DFT results

DFT-PBE run on Cd2MgTe3 [P3m1] finished: formation energy = -0.60 eV per atom
HSE06@PBE run on α-Ga2O3 [R-3c], neutral vacant O site, 40-atom cell finished: calculated widest gap near the Fermi level = 3.125 eV, calculated gap between filled and empty levels = 3.125 eV; vs expt.: undoped Ga2O3 (α, corundum, R-3c): band gap 5.1 eV